At the rMS-RPBEl level, the (010) surface of Ba6PtAs2 in C2/m (4.6 Å film) shows an ionization potential (IP) of 2.0 eV.

At the WC level, a freestanding sheet of CdPSSe$_{2}$ shows an ionization potential (IP) of 5.7 eV.